{"compound": "Sr2PtTeO6", "space_group": "I4/m", "method": "MACE-MPA-0 (machine-learned potential)", "average volume per atom [Å^3/atom]": 14.0}